DFT results

Formula & Symmetry & Theory & Computed VBM–CBM gap [eV] \\
\hline
LuPb & I41/amd & HSE06 & 0.00 \\